When the Ge interstitial in Si (charge +2, atom: Si with 4 Si at 2.35 to 2.45 Å and 1 Ge at 2.50 Å, 2.5 Å from the defect) is calculated with PBEsol ΔSCF on r²SCAN geometries (remark: such values missed their lab check; one k-point can split like atoms by about 0.3 eV; the frozen core may make Si's shifts 10 to 20% too large), the E$_B$(Si 2p) − E$_B$(Si 2p, perfect crystal) is 0.97 eV. We ran PBEsol ΔSCF on r²SCAN geometries on a native Si interstitial in 4H-SiC (P6$_3$mc, No. 186) (4H polytype, charge -2, on the Si site with 4 C at 1.88 to 1.89 Å, atom: Si with 2 C at 1.83 to 1.90 Å and 4 Si at 2.03 to 2.56 Å, part of the defect) (remark: such values missed their lab check; the frozen core may make Si's shifts 10 to 20% too large) and found that its Si 2p XPS chemical shift vs. the mean of all silicon sites in the defect-free crystal is -2.89 eV.